{"formula": "tetragonal SnLa5Si2", "sg": "I4/mcm, no. 140", "xc": "r²SCAN", "magnetisation μ_0M [T]": 0.053, "DOS spin polarization at E_F [%]": 53}
{"formula": "orthorhombic Zn5Y2Si", "sg": "Cmcm, no. 63", "xc": "r²SCAN", "remark": "metallic, and in good metals electrons carry most of the heat", "B/G": 1.51, "P-wave velocity V_P [km s⁻¹]": 5.25, "S-wave velocity V_S [km s⁻¹]": 3.11, "mean acoustic wave velocity [km s⁻¹]": 3.45, "Debye temperature (Θ_D) [K]": 391, "amorphous limit of the lattice thermal conductivity [W/m·K]": 0.93}